Simulation summary

Q: What does DFT (r2SCAN) give for FeCrTeO6 in P42nm?
A: The net magnetic moment μ is 0.22 μB per atom.

Q: What does DFT (r2SCAN) give for LiAg₁₄In in Amm2?
A: The net magnetic moment μ is 0.00 μB per atom.

Q: What does DFT (r2SCAN) give for Ni₅Be₃ in P4/mmm (remark: the magnetic order is undecided)?
A: The net magnetic moment μ is 0.00 μB per atom.

Task: estimate the r2SCANh result for Sr₆Cu₃N₅ in P4₂mc.
Answer: net magnetic moment μ 0.00 μB per atom

Q: What does revTPSS give for CuAl2-type iron digermanide?
A: The net magnetic moment μ is 0.00 μB per atom.

Q: What does DFT (r2SCAN) give for Pt₄Cu₃Ge in I4/mmm?
A: The net magnetic moment μ is 0.00 μB per atom.

Q: What does DFT (r2SCAN) give for YScSi2O7 in C2?
A: The net magnetic moment μ is 0.00 μB per atom.

Task: estimate the r2SCAN+rVV10 result for Sc₁₀Ge₃Te₃ in P6̄2m.
Answer: net magnetic moment μ 0.19 μB per atom

Task: estimate the r2SCAN0 result for Pd₈Pt₇TaF₄₈ in P1̄ (remark: the magnetic order is undecided).
Answer: net magnetic moment μ 0.23 μB per atom

Task: estimate the PBE0 result for NiTi₈Sn₇F₄₈ in Fm3̄m (remark: the magnetic order is undecided).
Answer: net magnetic moment μ 0.03 μB per atom

Task: estimate the DFT (r2SCAN) result for PbLa2O2 in I4/mmm.
Answer: net magnetic moment μ 0.00 μB per atom

Q: What does DFT (r2SCAN) give for InAlGeS in I212121?
A: The net magnetic moment μ is 0.00 μB per atom.

Q: What does DFT (r2SCAN) give for PrCuSe₂ in P2₁/c (remark: 4f moments left out)?
A: The net magnetic moment μ is 0.00 μB per atom.

Q: What does DFT (r2SCAN) give for MgAs₂O₄ in P4₂/mbc?
A: The net magnetic moment μ is 0.00 μB per atom.

Task: estimate the r2SCAN+rVV10 result for Rb₂LiScCl₆ in Fm3̄m.
Answer: net magnetic moment μ 0.00 μB per atom

Task: estimate the DFT (r2SCAN) result for NdMn₄Al₈ in I4/mmm (remark: 4f moments left out).
Answer: net magnetic moment μ 0.00 μB per atom